{"formula": "beta-Ga₂O₃", "sg": "C2/m, monoclinic", "case": "rhenium at the gallium position (ReGa), charge +2, spin 1, on the Ga site with 6 O at a mean 2.00 Å, about C1 symmetry, nucleus: Ga with 6 O at 1.90 to 2.19 Å, 3.18 Å from the atom with the most spin", "xc": "DFT-HSE06", "⁶⁹Ga nuclear quadrupole coupling eQV_zz/h [MHz]": 13.5, "EFG asymmetry (Vxx − Vyy)/Vzz": 0.59, "Voronoi spin population of the atom [electrons]": 0.008, "PAW-sphere s spin population of the atom [electrons]": 0.005, "p-projected spin magnetization within the atom's PAW sphere [electrons]": 0.004, "atomic d spin population ρd (PAW sphere) [electrons]": 0.001}
{"formula": "GaN", "case": "iridium at an interstitial site (Irᵢ), charge 0, spin 1/2, about Cs symmetry, nucleus: Ga with 4 N at 1.95 to 1.99 Å and 1 Ir at 2.58 Å, 2.58 Å from the atom with the most spin, mean of 2 alike", "xc": "r²SCAN on HSE06 geometries", "⁶⁹Ga nuclear quadrupole coupling eQV_zz/h [MHz]": 12.1, "Voronoi spin population of the atom [electrons]": -0.001}